Calculated properties

α-Bi2Se3, substitutional Cl impurity at the Se site (6-fold site), site fraction 1/21 by HSE06+D3(BJ) => energy of substitution -0.02 eV
SiSe2 (P21/c), substitutional Re impurity at the Si site (site 2 of 2), site fraction 1/8 by r2SCAN+rVV10 (remark: doubtful: it includes the strain energy of another functional's geometry) => energy of substitution 2.74 eV
V7Ni (Im-3m), Co substituting for Ni, 1 in 4 by DFT (PBEsol) => energy of substitution -0.27 eV
AuCu3 intermetallic (P63/mmc), substitutional Li impurity at the Cu site, site fraction 1/18 by DFT (PBEsol) => energy of substitution -0.60 eV
calcium iridium platinum silicide (Ca2Ir3PtSi4) (C222), substitutional Mn impurity at the Ir site (4-fold site), site fraction 1/9 by MACE-MPA-0 (machine-learned potential) => energy of substitution 1.11 eV
YAP (YAlO3), substitutional Cd impurity at the Y site, site fraction 1/8 by hybrid DFT (HSE06) (remark: doubtful: it includes the strain energy of another functional's geometry) => energy of substitution 9.32 eV
cobalt gallium boride (Co21Ga2B6) (Fm-3m), substitutional P impurity at the B site, site fraction 1/6 by r2SCAN+rVV10 => energy of substitution -0.43 eV
rhombohedral BaCN2, substitutional Ca impurity at the Ba site, site fraction 1/12 by r2SCAN+SOC (remark: doubtful: it includes the strain energy of another functional's geometry) => energy of substitution -0.04 eV
rubidium iron oxide (Rb3FeO3) (C2/m), substitutional Sn impurity at the Fe site, site fraction 1/6 by r2SCAN+rVV10 (remark: doubtful: it includes the strain energy of another functional's geometry) => energy of substitution 0.83 eV
Sr6SeTe5 (C2/m), Cl substituting for Te (site 1 of 3), 1 in 15 by WC (remark: doubtful: it includes the strain energy of another functional's geometry) => energy of substitution -0.32 eV
Ru2CoAl3 intermetallic (P-3m1), substitutional Ni impurity at the Ru site, site fraction 1/12 by DFT (PBEsol) => energy of substitution -0.38 eV
Ag2Cr2SiS6 (C2/m), substitutional Br impurity at the S site (3-fold site), site fraction 1/18 by SCAN+rVV10 (remark: not the ground state; doubtful: it includes the strain energy of another functional's geometry) => energy of substitution 0.31 eV